Relaxed structures from a DFT study of these cases:
- Rh in place of one Si atom in the top plane of the Si/Ti-terminated Ti5Si3(0001) surface
- Rh in place of one Si atom 2.6 Å below the Si/Ti-terminated Ti5Si3(0001) surface
- Rh in place of one Si atom 5.1 Å below the Si/Ti-terminated Ti5Si3(0001) surface

They can include metastable forms, forms that only their symmetry keeps from distorting, and reference structures, such as a clean host or a free molecule. Many lattices were held, and may come from another functional. Learned potentials proposed many of the starting structures, and made any amorphous part.

A slab (1 Rh, 17 Si and 28 Ti atoms), relaxed in rev-vdW-DF2 with the first 16 atoms held:
46
Lattice="7.4436 0 0 -3.7218 6.4463 0 0 0 26.3" pbc="T T F"
Si 2.915 0 5.5
Ti 5.585 0 5.5
Ti 0.929 1.609 5.5
Si -1.458 2.524 5.5
Si 2.264 3.922 5.5
Ti -2.793 4.837 5.5
Ti 3.722 2.149 6.776
Ti 0 4.298 6.776
Ti 1.858 0 8.052
Si 4.529 0 8.052
Ti -0.929 1.609 8.052
Si 1.458 2.524 8.052
Si -2.264 3.922 8.052
Ti 2.793 4.837 8.052
Ti 3.722 2.149 9.328
Ti 0 4.298 9.328
Si 2.924 0 10.606
Ti 0.924 1.598 10.606
Si -1.461 2.53 10.604
Si 2.26 3.914 10.606
Ti -2.799 4.848 10.61
Ti 1.876 6.445 10.606
Ti 3.722 2.148 11.879
Ti 0.001 4.297 11.879
Ti -0.921 1.595 13.143
Si -2.262 3.917 13.147
Ti 1.853 0.001 13.156
Si 1.463 2.529 13.155
Ti 2.794 4.842 13.156
Si 0.8 6.444 13.155
Ti 3.736 2.155 14.458
Ti -0.013 4.288 14.458
Si 2.966 0.009 15.736
Ti 0.922 1.565 15.652
Si -1.452 2.514 15.712
Si 2.231 3.882 15.736
Ti -2.793 4.838 15.692
Ti 1.905 6.431 15.652
Ti 3.809 2.211 17.15
Ti -0.098 4.253 17.15
Ti -0.787 1.362 17.992
Ti 1.831 -0.001 18.113
Ti 2.806 4.86 18.113
Si 1.489 2.535 18.199
Si 0.781 6.424 18.199
Rh -2.319 4.016 18.261

A slab (1 Rh, 17 Si and 28 Ti atoms), relaxed in rev-vdW-DF2 with the first 16 atoms held:
46
Lattice="7.4436 0 0 -3.7218 6.4463 0 0 0 26.3" pbc="T T F"
Si 2.915 0 5.5
Ti 5.585 0 5.5
Ti 0.929 1.609 5.5
Si -1.458 2.524 5.5
Si 2.264 3.922 5.5
Ti -2.793 4.837 5.5
Ti 3.722 2.149 6.776
Ti 0 4.298 6.776
Ti 1.858 0 8.052
Si 4.529 0 8.052
Ti -0.929 1.609 8.052
Si 1.458 2.524 8.052
Si -2.264 3.922 8.052
Ti 2.793 4.837 8.052
Ti 3.722 2.149 9.328
Ti 0 4.298 9.328
Si 2.918 0 10.596
Ti 5.597 0 10.611
Ti 0.92 1.6 10.595
Si -1.46 2.532 10.602
Si 2.262 3.915 10.602
Ti 4.642 4.846 10.595
Ti 3.729 2.138 11.882
Ti 0.008 4.309 11.882
Ti 1.846 0 13.139
Ti 6.523 1.588 13.129
Ti 2.801 4.859 13.129
Si 4.512 0 13.213
Si 1.459 2.536 13.159
Si 5.181 3.91 13.159
Ti 3.706 2.118 14.453
Ti -0.016 4.329 14.453
Ti 5.768 0 15.621
Ti 0.924 1.589 15.688
Si -1.457 2.549 15.664
Si 2.265 3.898 15.664
Ti -2.798 4.859 15.689
Rh 3.048 0 15.765
Ti 3.756 2.267 17.182
Ti 0.034 4.18 17.182
Ti 1.949 0 18.001
Si 4.549 0 18.032
Ti -0.885 1.583 18.043
Ti 2.837 4.864 18.043
Si 1.488 2.473 18.346
Si -2.234 3.975 18.347

A slab (1 Rh, 17 Si and 28 Ti atoms), relaxed in rev-vdW-DF2 with the first 16 atoms held:
46
Lattice="7.4436 0 0 -3.7218 6.4463 0 0 0 26.3" pbc="T T F"
Si 2.915 0 5.5
Ti 5.585 0 5.5
Ti 0.929 1.609 5.5
Si -1.458 2.524 5.5
Si 2.264 3.922 5.5
Ti -2.793 4.837 5.5
Ti 3.722 2.149 6.776
Ti 0 4.298 6.776
Ti 1.858 0 8.052
Si 4.529 0 8.052
Ti -0.929 1.609 8.052
Si 1.458 2.524 8.052
Si -2.264 3.922 8.052
Ti 2.793 4.837 8.052
Ti 3.722 2.149 9.328
Ti 0 4.298 9.328
Si 2.915 0.005 10.601
Ti 5.614 0.014 10.587
Ti 0.903 1.592 10.586
Si 2.26 3.924 10.602
Ti -2.799 4.847 10.612
Si -1.47 2.546 10.686
Ti 3.708 2.152 11.87
Ti 0.004 4.311 11.87
Ti 1.814 0.009 13.161
Si 4.516 0.008 13.152
Ti -0.869 1.505 13.161
Si 1.456 2.539 13.152
Rh -2.223 3.849 13.182
Ti 2.806 4.88 13.162
Ti 3.701 2.155 14.436
Ti 0.004 4.318 14.436
Si 5.964 2.561 15.603
Si 2.943 0.007 15.713
Ti 5.624 0.01 15.704
Ti 0.9 1.58 15.704
Si 2.242 3.9 15.714
Ti 4.628 4.875 15.72
Ti 3.747 2.165 17.156
Ti -0.03 4.283 17.155
Ti 6.502 1.629 18.048
Ti 1.884 0.006 18.101
Ti 2.772 4.816 18.102
Si 4.56 0 18.272
Si 1.44 2.497 18.271
Si 5.15 3.969 18.33
